BiSbSeTe2 [Pm, No. 6], 2D sheet, thickness 1 layer | DFT-r2SCAN | hole effective mass (harmonic mean over directions) 0.466 m₀
ScAlN2 [R-3m], (11-20) surface, 6.1 Å film | BLYP | CBM depth below vacuum 2.1 eV
δ-AuSn [P63/mmc, No. 194], germanium replacing tin, on 1 of 16 sublattice sites | DFT-PBEsol | lattice parameter a 4.314 angstrom | c lattice constant 5.539 angstrom | mean distance between the dopant and its 6 nearest neighbours 2.773 angstrom | atomic volume change ΔΩ/Ω0 -0.910 %
CuPt-ordered InAs0.5Sb0.5, (11-20)-oriented surface, 4.5 Å thick film | DFT-PBEsol | ionisation energy 5.0 eV
ordered ZnS0.4Se0.4Te0.2 [Imm2, No. 44], (100)-oriented surface, 8.0 Å thick film | optB88-vdW | ionisation energy 5.4 eV
wurtzite AlN [P63mc], O substituting for N, under +2.4% of biaxial strain in the (0001) plane, 1 in 24 | DFT-PBEsol | substitutional energy 0.1 eV
rock-salt zirconium nitride, (001)-oriented surface, 6.8 Å thick film | r²SCAN+rVV10 | calculated band gap Eg 0.0 eV [lab value: bulk ZrN (NaCl type, Fm-3m): band gap = 0 eV (a metal, no gap)]
HfTiSi4 [F222] | DFT-PBE | enthalpy of formation -0.5 eV atom⁻¹
zircon-type yttrium arsenate [I41/amd, No. 141], (110)-oriented surface, 5.0 Å thick film | SevenNet-l3i5 (machine-learned potential) | surface energy γ 0.8 J m-2
ferroelectric lithium niobate, (11-20)-oriented surface, 10.1 Å thick film | DFT (LDA) | average nearest-neighbor distance 1.868 angstrom | slab thickness between the outermost nuclei 9.456 angstrom | separation of the closest pair of atoms 1.761 angstrom
TiO2(B) [C2/m], (001) surface, 12.5 Å film | DFT (LDA) | CBM depth below vacuum 4.8 eV [lab value: TiO2 (phase not stated): electron affinity = 4.1 eV]
ordered TiW0.5Mo0.5S4 [P3m1, No. 156], chlorine replacing sulfur (site 5 of 8), on 1 of 24 sublattice sites | PBE+D3(BJ) | lattice parameter a 3.218 angstrom | c lattice constant 23.62 angstrom | mean distance between the dopant and its 3 nearest neighbours 2.504 angstrom | atomic volume change ΔΩ/Ω0 -0.672 %
ordered Hf0.5Ti0.5SeTe [P3m1, No. 156], neutral hafnium-on-titanium antisite, periodic cell with 24 atoms | PBE+D3(BJ) | density of states N(E) averaged over approximately EF ± 0.4 eV 0.325 states/eV per atom
Tl3AsSeS2 [Cm, No. 8] | HSE06@PBE | calculated band gap Eg 1.5 eV
trivanadium silicide [P42/mmc, No. 131], tantalum replacing vanadium (next to 4 Si and 10 V), doped with 8.33% tantalum and biaxially strained by +1.5% in the (001) plane | DFT-r2SCAN (remark: doubtful) | density of states N(E) averaged over approximately EF ± 0.4 eV 1.072 states/eV per atom
Zr3InN4 [Pm-3m, No. 221] | PET-MAD-S 1.6 (machine-learned potential) | aggregate shear-wave velocity VS 3.934 km s⁻¹ | Debye temperature ΘD from the average sound velocity 563.9 K
TaNbS8 [P422] | SevenNet-l3i5 (machine-learned potential) | bulk modulus 55 GPa
ordered Cd0.5Zn0.5GeO3 [R3, No. 146] | WC | calculated widest gap in the density of states around EF 1.879 eV | calculated E_gap (HOMO-LUMO) 1.879 eV
TaSTe [I-4m2, No. 119], neutral interstitial tantalum, periodic cell with 24 atoms | LAK | density of states N(E) averaged over approximately EF ± 0.4 eV 0.358 states/eV per atom
TiTaSi4 [C2, No. 5], arsenic replacing silicon (site 1 of 4), on 1 of 20 sublattice sites | DFT-PBEsol | density of states N(E) averaged over approximately EF ± 0.4 eV 0.453 states/eV per atom
SbInSeTe2, neutral tellurium-on-selenium antisite in a sheet, 35-atom supercell, referenced to the pure elements | DFT-r2SCAN (remark: doubtful: it includes the strain energy of another functional's geometry) | formation enthalpy 0.4 eV
Pb2Bi2Te5 [Cm, No. 8], (010)-oriented surface, 6.3 Å thick film | DFT-PBE | CBM depth below vacuum 3.2 eV
ordered W0.5Mo0.5O3 [Pm, No. 6], 2D sheet, thickness 1 layer | rev-vdW-DF2 | energy of cleavage 0.3 J m-2
barium disilicide [P6/mmm, No. 191], (11-20)-oriented surface, 4.1 Å thick film | PW91 | density of states N(E) averaged over approximately EF ± 0.2 eV 0.387 states/eV per atom